Calculated properties

formula, system, method, remark, result
ZnO (P63mc) with Al on 2.08% of the Zn sites (8.8×10²⁰ cm⁻³), "periodic array of neutral dopants, at the undoped r2SCAN lattice, no spin-orbit coupling", LAK on r2SCAN geometries, the same calculation in HSE06 missed its lab check, rise of the absorption edge (undoped host with as many electrons in rigid bands) 1.140 eV; optical effective mass (undoped host with as many electrons in rigid bands) 0.438 m_e; unscreened plasma energy (undoped host with as many electrons in rigid bands) 1.67 eV
Ga-site-doped GaAs (F-43m) with 8.1×10²⁰ Mg atoms per cm³ (3.7% of that sublattice), "periodic array of neutral dopants, at the undoped r2SCAN lattice, no spin-orbit coupling", TASK on r2SCAN geometries, the same calculation in HSE06 missed its lab check, rise of the absorption edge 0.441 eV; optical effective mass of the holes 0.433 m_e; unscreened plasma energy 1.61 eV